{"formula": "Sr2Mn2BiAs3", "sg": "Pm", "xc": "r2SCAN", "E_form [eV atom⁻¹]": -0.88}
{"formula": "PdB2S4", "sg": "#87", "xc": "r2SCAN+rVV10", "E_form [eV atom⁻¹]": -0.48}